1. NpIr2Si2 in Cmme: GGA-PBEsol (remark: not the ground state) a-axis length 5.771 angstrom, cell length b 5.773 angstrom, unit-cell edge length c 9.816 angstrom
2. infinite-layer CaCuO₂, point defect Cd_Cu, 6.25% Cd-doped: r²SCAN a-axis length 3.861 angstrom, unit-cell edge length c 3.159 angstrom, mean distance between the dopant and its 4 nearest neighbours 2.086 angstrom, volume change per atom 1.319 %
3. cubic Ba₃AlO in Pm3̄m: r²SCAN a-axis length 5.471 angstrom, crystallographic density D_x 4.614 g/cm^3, mean NN distance 2.962 angstrom, average bond length from Ba to its 2 closest atoms 2.735 angstrom
4. monoclinic Cs₂LaBiSe₄ in P2/m, point defect Pb_Bi, 1/4 substitution: r²SCAN a-axis length 7.642 angstrom, cell length b 4.431 angstrom, unit-cell edge length c 8.769 angstrom, mean distance between the dopant and its 6 nearest neighbours 3.041 angstrom, volume change per atom 0.262 %
5. WIr2Al, (110) film, about 10 Å thick: GGA-PBEsol a-axis length 4.001 angstrom, cell length b 7.012 angstrom, mean NN distance 2.570 angstrom, thickness between the outermost atoms 8.590 angstrom
6. rhombohedral Sc₄PtCu₂Ga in R3̄m: r²SCAN a-axis length 4.630 angstrom, unit-cell edge length c 22.72 angstrom
7. Mg2Zn6S2Te5I in Cm, far pair: r²SCAN a-axis length 14.68 angstrom, cell length b 17.09 angstrom, unit-cell edge length c 8.575 angstrom, minimum I–I separation 7.189 angstrom
8. tetragonal NaLiBa₂H₆ in P4/mmm, point defect Ca_Na, 1/4 substitution: r²SCAN a-axis length 4.167 angstrom, unit-cell edge length c 8.392 angstrom, mean distance between the dopant and its 6 nearest neighbours 2.171 angstrom, volume change per atom 3.991 %